HSE06+D3(BJ) run on HfZrV2S8 in C2/m, sheet, 1 layer finished: total magnetic moment per atom = 0.17 μB/atom